Q: What does r2SCAN + T-matrix and Boltzmann transport give for a Ti-on-In substitution in GaInO₄Zn (R3m) (ordered model, charge +1, no free-carrier scattering, 1e20 defects/cm³, 300 K, relaxation-time approximation) (remark: this method missed its lab check on dopants that give free carriers; the defect's scattering is probably a little low; the real, disordered material conducts heat much less well)?
A: The phonon mean free path at 50% cumulative thermal conductivity is 200 nm.